Computed values

At the PBEsol level, the band of the O-H stretch of hydrogen-bonded OH bonded to Si (the 3rd highest in wavenumber of 3 such; one mode per cell) at the reacting site after the step O-H* + SiMe3(OMe) → O-SiMe2(OMe)* + CH4 on a-SiO2 surface at a coverage of 4.1 OH/nm² (lateral cell size 1.5 nm²) (remark: one small patch, and a learned potential made the glass; the product may have lower forms) shows a mean bond length ⟨r⟩ of the stretching bonds of 1.017 Å.